Simulation summary

compound & space group & method & remark & mixing energy relative to Ni$_3$O$_4$ and Pd$_3$O$_4$ in the Cmmm structure [meV per atom] \\
\hline
PdNi$_2$O$_4$ & Cmmm, orthorhombic & r²SCAN+rVV10 & not the ground state; doubtful: the cell and its end members may not have kept one structure & -171.0 \\
Pd$_2$NiO$_4$ & Cmmm, orthorhombic & r2SCAN meta-GGA & doubtful: the cell and its end members may not have kept one structure & -43.82 \\